At the r2SCAN+rVV10 level, WCl5 adsorbed on fluorinated monoclinic HfO2(-111), with 18.3 F per nm² (coverage 0.76 per nm², intact) (remark: the surface is metastable, as it has a lower form; a bond of the surface opens) shows a shortest bond from adsorbate Cl to surface Hf of 2.49 Å, a shortest bond from adsorbate W to surface F of 2.13 Å and a largest change in W-Cl bond length on adsorption of 0.334 Å.